First-principles data

Formula	Case	Theory	Remark	Hf 4f7/2 BE shift from the substrate signal [eV]
fluorinated (-111) surface of monoclinic HfO<sub>2</sub> with 18.3 F atoms per nm²	surface Hf atom (bonded to 3 O and 4 F; 2.2 Å below the surface's top heavy atom; one of 3 alike)	HSE06 ΔSCF on r2SCAN+rVV10 geometries	its lab check passed, but had no case like this; the surface is metastable, as it has a lower form; less sure for a transition metal in a compound	0.96